Calculated properties

pristine monoclinic HfO₂(1̄11), S atom (in ClOS; bonded to O and Cl, and to O of the surface) of reacted SOCl2 (split into ClOS (on Hf and O) and Cl (on Hf)), θ = 0.76 nm⁻² | r2SCAN ΔSCF on r2SCAN+rVV10 geometries (remark: its lab check passed, but had no case like this; other products may be lower; less sure, as electrons probably drifted into a level that the hole pulls down) | S 2p3/2 core ionization energy (relative to the vacuum level of the surface with no adsorbate, calibrated using one experimental peak): 172.61 eV
bare (101̄0) face of GaN, S atom (bonded to H and C, and to Ga of the surface) of intact adsorbed EtSH, θ = 1.01 nm⁻² | HSE06 ΔSCF on r2SCAN+rVV10 geometries (remark: its lab check passed, but had no case like this; at best metastable, as a reacted form is lower) | S 2p3/2 core ionization energy (relative to the vacuum level of the surface with no adsorbate, calibrated using one experimental peak): 169.46 eV
Ru(0001), with a quarter layer of O in hcp hollows (2×2), S atom (bonded to 4 F, and to 2 Ru of the surface) of intact adsorbed SF4, coverage 0.99 per nm² | RPBE ΔSCF on r2SCAN+rVV10 geometries (remark: its lab check passed, but had no case like this; at best metastable, as a reacted form is lower; a bond of the surface opens) | BE(S 2p3/2) relative to the Fermi edge with single-line experimental calibration: 166.57 eV
clean NiSi(010) (Pnma setting, b the shortest axis), S atom (in C4H9S; bonded to C, and to 2 Si of the surface) of reacted BuSH (split into C4H9S (on Si) and H (on Si)), θ = 0.89 nm⁻² | PBEsol ΔSCF on r2SCAN+rVV10 geometries (remark: its lab check passed, but had no case like this; the thin slab distorts; the surface is metastable, as it has a lower form; other products may be lower) | BE(S 2p3/2) relative to the Fermi edge with single-line experimental calibration: 162.79 eV